DFT results

Al2 Ga2 In3 N7 (space group I-4m2) was studied in PET-OMAD-S (machine-learned potential), where its bulk modulus equals 162 GPa.
Within PBEsol, As1 N1 O1 (space group P-4) is found to have a volume of 15.1 Å³/atom.